N vacancy near the interface of SiO2 on Si3N4, distance to interface 2 = 6.2 Å, in a-Si3N4, Si coordination number 3 / hybrid DFT (HSE06) (remark: one site in one model) / total spin magnetisation in charge state +1: 0.00 μ_B / d_min(Si–Si) across the vacancy, q = +1: 2.82 Å
thermal ALD of Rh on Rh(111) from Rh(CH2CHCH2)3, then (CH3)3CNH2, doses: 10 Pa for 2 s then 100 Pa for 10 s, with 5 s purges / a mean-field microkinetic model on RPBE//rev-vdW-DF2 (worse than guessing on published processes) (remark: this model missed its lab check; the model has no sink for the precursor's carbon, so any that stays limits growth; no growth of Rh, with solid C favoured; that may be false, as this functional puts deposition too far uphill) / net growth per cycle of rhodium at a deposition temperature of 400 °C: 0.00 atoms/nm²
CO adsorbed on Ru(10-15) precovered with 14.8 O per nm², 1.35 nm² cell / RPBE//rev-vdW-DF2 (remark: the same calculation in rev-vdW-DF2 missed its lab check on clean surfaces; the search may have missed a lower arrangement of the layer) / adsorption energy E_ads (negative = bound): -0.58 eV / coverage-induced change in adsorption energy from the clean surface (positive if weaker): 0.84 eV
pair of neutral Pb and Bi atoms in vacuum, lowest state identified, atoms colliding head-on, vs. initial relative kinetic energy / scalar-relativistic CCSD(T) (remark: not checked against measurements) / classical turning point at 300 eV: 1.095 Å
α-Al2O3 (R-3c, #167), Si on the O site (Si_{O}), defect charge +4, off-center Si resembling an interstitial next to a vacancy, scattering by free carriers excluded, mean over crystal directions / PBEsol (partly with r²SCAN force constants) + T-matrix and Boltzmann transport (remark: the same calculation in r2SCAN missed its lab check on dopants that give free carriers; the defect's scattering is probably a little low) / 300 K lattice thermal conductivity at a defect density of 1E17 cm-3: 36.4 W/(m K) / phononic thermal conductivity at 300 K with 1 × 10¹⁸ defects per cubic centimeter: 36.2 W/(m K) / k_L (300 K, defect conc. 1e19 cm⁻³): 33.9 W/(m K) / 300 K lattice thermal conductivity at a defect density of 1E20 cm-3: 23.3 W/(m K) / k_L (300 K, defect conc. 1e21 cm⁻³): 10.7 W/(m K)
Mn(MeCp)(CO)3 adsorbed on α-cristobalite SiO2(101) with 4.9 single silanols per nm², molecular adsorption, coverage 0.61 nm⁻² / HSE06-D3//r²SCAN+rVV10 (remark: the same calculation in r2SCAN+rVV10 missed its lab check) / adsorption energy (negative if bound): -0.77 eV
AlCp adsorbed on Al-terminated RuAl(100) / rev-vdW-DF2 / shortest bond from adsorbate Al to surface Al: 2.66 Å / longest Al-C bond length in the adsorbate: 2.32 Å / C–C bond length in the adsorbate: 1.42 Å
cyclo[CH(SiI3)CHCHCHCH] adsorbed on Si-terminated C49-TiSi2(021) (axes a < c < b) / r²SCAN+rVV10//rev-vdW-DF2 (remark: the same calculation in rev-vdW-DF2 missed its lab check on binding energies) / harmonic ΔG_ads at 200 °C, 10 Pa: 0.06 eV / harmonic ΔG_ads at 300 °C, 10 Pa: 0.38 eV / harmonic ΔG_ads at 400 °C, 10 Pa: 0.71 eV